Simulation summary

formula & space group & method & volume [Å³/atom] \\
\hline
ordered FeCoNiGa0.5Al0.5 & #115 & DFT (r2SCAN) & 11.7 \\
Ge2P2S6 & P21/c & DFT (r2SCAN) & 23.1 \\
Tl3Ac3US8 & #166 & r²SCAN+rVV10 & 31.9 \\
Sr3Pa2PuAs6 & #12 & r²SCAN+rVV10 & 27.8 \\
K2NaInCl4 & P2/m & r²SCAN+rVV10 & 28.7 \\
Mo6Mn6C & Fd-3m & DFT (r2SCAN) & 13.3 \\
V4Mn5Zn & #123 & DFT (r2SCAN) & 13.7 \\
Ca2SeAt2 & #166 & r²SCAN+rVV10 & 35.2 \\
TiVAl2 & #123 & DFT (r2SCAN) & 15.4 \\
SrCrIrP2 & #119 & DFT (r2SCAN) & 18.6 \\
RbLiPuBr5 & C2/c & r²SCAN+rVV10 & 35.0 \\
La3Rh3Ga2 & Cmcm & DFT (r2SCAN) & 22.2 \\
Y3Mg3ZnGa2 & P-62m & DFT (r2SCAN) & 22.4 \\
Y3Ni8Sn & R3m & DFT (r2SCAN) & 14.7 \\
Sc2Cl3 & #12 & r²SCAN+rVV10 & 23.7 \\
K3TiF8 & #63 & DFT (r2SCAN) & 17.0 \\